HSE06 predicts that Si on Hf's site in a stack of amorphous HfO2 between TiN(001) electrodes (8.6×10¹³/cm² at interface 1, 3.1 Å from the electrode's outer plane in a-HfO2, bonded to 1 N + 5 O) (remark: one site in one model; the defect moves or rebonds away from this site; includes a wider rearrangement of the stack; only its sign was checked against measurements) has a shift of the electron barrier (positive if the effective work function rises) of -0.11 eV.